DFT results

ωB97X-D3(BJ) gives the reactant complex of the gas-phase oxidative addition Mo(C6H6)(CO)2 + HCl → MoH(C6H6)Cl(CO)2 (singlet) a Cl-H bond length (bond that breaks during the reaction) of 1.28 Å, a Mayer bond order (MBO) of the Cl–H bond cleaved during the reaction of 0.94, a d(Mo–Cl) for the bond formed by the reaction of 2.58 Å, a MBO of the Mo–Cl bond that forms in the reaction of 0.37, a d(Mo–H) for the bond formed by the reaction of 3.17 Å and a MBO of the Mo–H bond that forms in the reaction of 0.00.